Simulation summary

| Compound | Case | Theory | Remark | Nuclear quadrupole coupling constant C_Q of ¹⁷O [MHz] |
|---|---|---|---|---|
| a-InGaZnO4 (cooling rate 3 K/ps) | O atom (bonded to 2 In, 1 Ga and 1 Zn; 2.71 Å from the defect) at interstitial H (charge -1; as H on metal; nearest metals Zn at 1.6 Å, Zn at 1.9 Å, In at 2.5 Å, Zn at 2.7 Å and In at 2.8 Å) | HSE06 on r2SCAN geometries | such values missed their lab check; a learned potential made the glass; usually not the lowest form at this charge; includes a lasting rearrangement of the glass; the sign means little, as η is near 1 | -2.52 |